reaction MoH2(NH3)Cp2* → MoH2Cp2* + NH3* on Mo/N-terminated β-Mo2N(001)
functional: rev-vdW-DF2
remark: the barrier may be far too high, as the path may not begin at the reactant's lowest pose
d(Mo–N) at the transition state for the bond being cleaved: 3.01 Å
ν_imag of the transition state (magnitude, slab frozen): 154 1/cm
net charge on the adsorbate at the saddle point (Bader partitioning): -1.25 e
zero-point energy correction to the forward activation energy: 0.01 eV

the reaction Mo(N(CH3)2)4* → Mo(N(CH3)2)3* + N(CH3)2* on Mo(321) precovered with 10.8 O per nm², 1.67 nm² cell
functional: rev-vdW-DF2
remark: the barrier may be far too high, as the path may not begin at the reactant's lowest pose; the layer rearranges into a higher form than its reference, and a lower one may exist
d(Mo–N) at the transition state for the bond being cleaved: 2.49 Å
ν_imag of the transition state (magnitude, slab frozen): 56 1/cm
net charge on the adsorbate at the saddle point (Bader partitioning): -0.16 e
zero-point energy correction to the forward activation energy: -0.03 eV